Calculated properties

Within DFT (LDA), monoclinic RbNaSb₂S₄ in C2 (remark: doubtful: it includes the strain energy of another functional's geometry) is found to have an E_f of -0.7 eV/atom.